Task: estimate the PBE0-D3(BJ)//ωB97X-D3(BJ) result for the homogeneous gas reaction in which Mo(CH2CHCH2)4 and AlH3 swap ligands to yield MoH(CH2CHCH2)3 and AlH2(CH2CHCH2) (remark: not checked against measurements).
Answer: ΔH of reaction at 298 K 8.2 kJ mol⁻¹

Q: What does ωB97M-V//ωB97X-D3(BJ) give for the gas-phase abstraction In(CH3)3 + F → In(CH2)(CH3)2 + HF?
A: The ΔH of reaction at 298 K is -141.7 kJ mol⁻¹, the ΔG of reaction at 100 °C and 1 bar is -149.8 kJ mol⁻¹, the ΔG of reaction at 200 °C and 1 bar is -152.6 kJ mol⁻¹, the ΔG of reaction at 300 °C and 1 bar is -155.5 kJ mol⁻¹ and the ΔG of reaction at 400 °C and 1 bar is -158.4 kJ mol⁻¹.